Computed values

We ran RPBE on the tantalum–vacancy pair in α-Co (most stable configuration on the diffusion path) and found that its site-projected magnetic moment at the solute, μ_solute is -0.6 Bohr magnetons and its defect-induced magnetic moment change ΔM is -5.7 Bohr magnetons.